Calculated properties

Q: What does CHGNet 0.3.0 (machine-learned potential) give for TaW<sub>2</sub>N<sub>3</sub> in P-6m2 (uniaxial strain ε = +2% along [0001])?
A: The total energy per atom referenced to zero strain is 4.569 meV per atom and the axial stress under uniaxial loading (tensile positive) is 6.688 GPa.

Task: estimate the PBEsol result for RuCu in Pm-3m.
Answer: D(E) averaged from about 0.2 eV below to about 0.2 eV above E<sub>F</sub> 1.169 states/eV per atom, avg. Fermi velocity v<sub>F</sub> 3.982 10⁵ m/s, shear modulus (VRH average) 73.10 GPa, E<sub>VRH</sub> 199.6 GPa, elastic stiffness coefficient c<sub>11</sub> 263.5 GPa and elastic stiffness coefficient c<sub>12</sub> 239.3 GPa

Q: What does PBEsol give for Mg<sub>2</sub>HfZrO<sub>6</sub> in P4/mmm (remark: doubtful)?
A: The harmonic mean of the directional hole effective masses is 1.616 mₑ.

Task: estimate the PET-OMat-S (machine-learned potential) result for IrCuAl3 in P3m1.
Answer: cell volume per atom 15.5 Å^3/atom

Q: What does LDA give for W<sub>4</sub>Se<sub>3</sub>Te<sub>5</sub> in Pm (+1.5% equibiaxial strain in (001), other strain components zero)?
A: The D(E) averaged from about 0.4 eV below to about 0.4 eV above E<sub>F</sub> is 0.282 states/eV per atom.

Task: estimate the r²SCAN result for Ti<sub>5</sub>Nb<sub>2</sub>NiSi<sub>8</sub> in Pm (biaxial ε<sub>∥</sub> = +2%, (001) plane).
Answer: D(E) averaged from about 0.4 eV below to about 0.4 eV above E<sub>F</sub> 0.473 states/eV per atom, total energy per atom referenced to zero strain 8.427 meV per atom and mean in-plane stress σ<sub>∥</sub> (positive = tensile) 4.625 GPa

Q: What does MACE-MPA-0 (machine-learned potential) give for Ni6BC2 in P-62m?
A: The cell volume per atom is 8.6 Å^3/atom.

Task: estimate the TPSS result for PbSi<sub>2</sub>CGe<sub>2</sub> in Imm2.
Answer: D(E) averaged from about 0.2 eV below to about 0.2 eV above E<sub>F</sub> 0.343 states/eV per atom